Computed values

With PBE, we obtain for ScTaPbGe3 in C2 (remark: doubtful: the cell and its end members may not have kept one structure) a mixing enthalpy with respect to F222 ScTaGe4 and F222 ScTaPb4 of 98.16 meV per atom.